Computed values

Crystal & Theory & Remark & Acceptor level [eV] \\
\hline
Cu$_2$O doped to 10^17.41 cm⁻³ with lithium, grown at 490 °C in 10^0 bar of hydrogen with the anion chemical potential a fraction 1 of the way from the anion-poor to the anion-rich limit, and subsequently annealed at 490 °C & VASP (PBEsol with hybrid band edges) & hydrogen from H2 or its compound with the anion, whichever gives it the lower chemical potential & 0.145 \\